Crystal	Symmetry	Case	Theory	Remark	Mean atomic volume [Å³/atom]
AlRu3SnY	P63/mmc, #194	biaxially strained by +3.6% in the (0001) plane	r2SCAN+D3(BJ)-ATM	-	19
C6H4F4Br2P2	P-1, #2	at 4.5 gigapascals	r2SCAN+D3(BJ)	-	12
VFe2Pd6	Fmmm	-1% uniaxial strain along [001]	GGA-PBEsol	doubtful	14
N3V2W	P3, #143	biaxially strained by +1% in the (0001) plane	GGA-PBEsol	-	10